Simulation summary

Compound, Theory, Remark, Log10 of the compensating charge per cm³
"beryllium-doped BAs with a dopant concentration of 10^19.75 cm⁻³, grown at 900 °C with anion share 1 and a hydrogen partial pressure of 10^0 bar", r2SCAN, an upper limit, 12
"GeO₂ doped to 10^15 cm⁻³ with gallium, grown at 1100 °C in 10^0 bar of hydrogen with the anion chemical potential a fraction 1 of the way from the anion-poor to the anion-rich limit, and subsequently annealed at 1100 °C", r2SCAN, "hydrogen from H2 or its compound with the anion, whichever gives it the lower chemical potential; an upper limit", 12